First-principles data

PET-MAD-S 1.6 (machine-learned potential) predicts that AlIrRuTi (P4mm) (uniaxial [001] strain of +3%) has a volume of 14.3 Å3/atom.
DFT-PBEsol gives SSe3TiW (P3m1) (remark: doubtful: it includes the strain energy of another functional's geometry) a ΔE_f of -0.85 eV atom⁻¹.
bond-order (force field) predicts that Cd2SeTe (P3m1) (uniaxial [1-100] strain of -1%) has an E_strain of 0.278 meV atom⁻¹ and a σ (uniaxial, tension positive) of -0.406 GPa.
DFT-PBEsol gives In3BP2As2 (Pmm2) a ΔE_f of 0.00 eV atom⁻¹.
DFT-PBE gives CN2Nb2Ti (I4mm) (uniaxial [001] strain of +0.8%) a mean ε_trans of -0.124 %.
PBE0@PBE predicts that Si5GeN8 (Pm) (+1% biaxial strain in the (001) plane) has a calculated minimum vertical band gap of 6.259 eV.
When SrRuO3 (perovskite, Pnma) is measured, the ordered moment is 1.4 μB (for Ru, neutron diffraction). DFT-r2SCAN gives cubic SrRuO3 (Pm-3m) a density of electronic states g(E) within roughly 0.2 eV on either side of the Fermi level of 0.231 states/eV per atom, a spin polarization ratio near the Fermi energy of -64.88 % and a maximum local spin moment of 1.436 Bohr magnetons.
DFT-PBEsol gives C2SiW (P3m1) a ΔE_f of 0.20 eV atom⁻¹.
MACE-MPA-0 (machine-learned potential) gives C5Si3Ti2 (R3m) a volume of 11.7 Å3/atom.
PET-MAD-S 1.6 (machine-learned potential) gives Bi3InN4 (Pm-3m) a volume of 15.7 Å3/atom.
DFT-PBEsol predicts that As4In6PSb (P3m1) (uniaxial [0001] strain of +1.2%) has a calculated E_g of 0.00 eV.
PET-MAD-S 1.6 (machine-learned potential) gives GaN3Sc2 (I4/mmm) a C44 of 162.1 GPa, a Hill-averaged Poisson ratio of 0.206, a longitudinal wave velocity of the polycrystalline aggregate of 8.725 km/s, an isotropic aggregate V_S of 5.311 km/s and a Debye temperature Θ_D from the average sound velocity of 790.8 K.
DFT-PBE predicts that AlC4SiTa6 (P-6m2) has a volume of 13.2 Å3/atom.
DFT-PBEsol predicts that Ba2HfO4 (I4/mmm) (-3% uniaxial strain along [001], other dimensions held) has an E_strain of 11.08 meV atom⁻¹ and a σ (uniaxial, tension positive) of -7.296 GPa.
DFT (LDA) predicts that YSc2InN4 (I-4m2) (+1% biaxial strain in the (001) plane) has a volume of 12.3 Å3/atom.
DFT-PBEsol gives CuLi2N (P3m1) (uniaxial [11-20] strain of +1.5%) a mean ε_trans of -0.322 %.